Calculated properties

Within r²SCAN+rVV10, hexagonal LiPPr [P6₃/mmc] is found to have an average volume per atom of 19.9 A^3/atom. Within r2SCAN, Tm2Mo2C3 [C2/m] is found to have an average volume per atom of 14.3 A^3/atom. Within r2SCAN, the (100) surface of Ca23CuSn4O32 [Amm2] is found to have a surface energy γ of 0.77 J m⁻². Within r²SCAN+rVV10, hexagonal KPPb [P6₃mc] is found to have an E_f of -0.39 eV/atom.